## NaVSO<sub>4</sub>F<sub>2</sub> (P2<sub>1</sub>/c)
harmonic phonons (r2SCAN+U, with PBEsol+U's Born charges) results
lowest q = 0 optical phonon wavenumber at the r2SCAN+U level (negative for an unstable mode): 34 cm⁻¹
ω<sub>max</sub>(Γ) (r2SCAN+U, no LO-TO splitting): 1253 cm⁻¹
min ω<sub>ph</sub>(q) over cell-doubling q (r2SCAN+U, < 0 if imaginary): 17 cm⁻¹
wavenumber of the largest imaginary mode at the r²SCAN+U level (written as negative, 0 if absent): 0 cm⁻¹
upper limit of the r²SCAN+U phonon spectrum: 1276 cm⁻¹
centroid of the r2SCAN+U phonon DOS: 421 cm⁻¹